Calculated properties

When a free-standing (110) film of 8 cation layers cut from polar orthorhombic (Pca21) Hf0.5Zr0.5O2 (polar axis c, Hf and Zr in alternate planes, bare) is calculated with r²SCAN+rVV10 (remark: the same calculation in HSE06 missed its lab check; the k-mesh can miss a band edge), the depth of the bulk valence band maximum below the average of the two surface vacuum levels is 6.16 eV. When a freestanding HfO2 membrane with (110) faces and 6 cation layers, derived from the tetragonal P42/nmc polymorph (indexed in a 3.6 × 3.6 × 5.2 Å basis, double-sided H2O adsorption, 2 per side per 26 Å² cell) is calculated with HSE06 on r²SCAN+rVV10 geometries (remark: this method missed its lab check; it may have no barrier to the lower form; sensitive to the arrangement of H; only metastable; the k-mesh can miss a band edge), the depth of the bulk valence band maximum below the average of the two surface vacuum levels is 6.65 eV. We ran HSE06 on r²SCAN+rVV10 geometries on a substrate-free ZrO2 film 4 cation layers thick, cut parallel to the (110) plane of the non-polar Pbcn crystal (Miller indices referred to a 5.0 × 5.6 × 5.2 Å cell, clean surface) (remark: not checked against measurements; the Pbcn crystal isn't quite a minimum; it may have no barrier to the lower form; only metastable; the k-mesh can miss a band edge) and found that its ionisation energy (mean of both faces) is 6.88 eV, its χ (mean of both faces) is 1.59 eV and its calculated electronic band gap (counting any surface states) is 5.30 eV. We ran r²SCAN+rVV10 on a free-standing (001) film of 6 cation layers cut from anatase (I41/amd) TiO2 (2×2 cell, with 1 NH3 taken up on each face per 57 Å² cell) (remark: not checked against measurements; sensitive to the arrangement of H; the k-mesh can miss a band edge) and found that its ionisation energy (mean of both faces) is 7.50 eV, its χ (mean of both faces) is 5.48 eV and its calculated electronic band gap (counting any surface states) is 2.02 eV. When a freestanding (100)-oriented film of rocksalt MgO (Fm-3m, 4 cation layers thick) (zero adsorbate coverage) is calculated with HSE06 on r²SCAN+rVV10 geometries (remark: this method missed its lab check; the k-mesh can miss a band edge), the depth of the bulk valence band maximum below the average of the two surface vacuum levels is 6.06 eV. We ran one-shot HSE06 on r²SCAN+rVV10 orbitals and geometries on a freestanding (001)-oriented Hf0.5Zr0.5O2 thin film 6 cation layers thick, cut from the ferroelectric orthorhombic Pca2_1 phase (polar axis c, Hf and Zr in alternate planes, 1×2 cell, with 2 × (OH⁻ added on the positive face and H⁺ added on the negative face), doped with 1 Ti for Hf per 53 Å² cell, dopants in the outermost cation layer at the polarization's negative face) (remark: not checked against measurements; sensitive to the arrangement of H; the k-mesh can miss a band edge) and found that its ionisation energy of the positively polarised face is 7.50 eV, its ionization potential (IP) of the negative polar face is 7.86 eV, its χ (P⁺ surface) is 2.19 eV, its χ (P⁻ surface) is 2.55 eV and its calculated electronic band gap (counting any surface states) is 5.30 eV. When a wurtzite AlN (10-10) slab model (space group P63mc, 6 cation layers, no substrate) (2×1 surface unit cell, area 31 Å², NH3 adsorbed on both sides, 1 on each) is calculated with one-shot HSE06 on r²SCAN+rVV10 orbitals and geometries (remark: not checked against measurements; sensitive to the arrangement of H; the k-mesh can miss a band edge), the ionisation energy (mean of both faces) is 4.77 eV, the χ (mean of both faces) is 1.04 eV and the calculated electronic band gap (counting any surface states) is 3.73 eV.